Compound & Symmetry & Functional & Remark & Energy of mixing from PtAgBi2 and PtCuBi2 in the P-3m1 structure [meV/atom] \\
\hline
trigonal Pt4CuAg3Bi8 & No. 164 & optB88-vdW & doubtful: it includes the strain energy of another functional's geometry & 9.399 \\